First-principles data

## amorphous SiO₂ surface model (OH coverage = 4.1 nm⁻²), band of the O-H stretch of hydrogen-bonded OH bonded to Hf and Si (one mode per cell) at the reacting site before the step O-H* + O-HfBr3* → (O)2HfBr2* + HBr (earlier: HfBr4 binds at O-H and loses Br as HBr), in-plane cell area of 1.5 nm²
r2SCAN+rVV10 results
remark: not checked against measurements; one small patch, and a learned potential made the glass
IR intensity per cell with the field normal to the surface: 91 km/mol